Simulation summary

PdPtZn6 in Fmmm by r2SCAN => interband ε2 (0.5 eV) 62, interband ε2 (0.75 eV) 48, interband ε2 (1 eV) 42, interband ε2 (1.25 eV) 31, interband ε2 (1.5 eV) 22, interband ε2 (2 eV) 13
Sc6Ge2Te3Se in C2/m by r2SCAN => interband ε2 (0.5 eV) 6.3, interband ε2 (0.75 eV) 3.5, interband ε2 (1 eV) 5.5, interband ε2 (1.25 eV) 9.8, interband ε2 (1.5 eV) 12, interband ε2 (2 eV) 12